- a-Sc0.7Ga0.3O1.5/4H-SiC heterojunction: dielectric-dependent PBE0 (remark: a learned potential made the glass) calculated insulator band gap 5.709 eV
- a-La0.9Lu0.1O0.91N0.39/GaP heterojunction: dielectric-dependent PBE0 (remark: a learned potential made the glass; this method failed its lab check) calculated insulator band gap 3.123 eV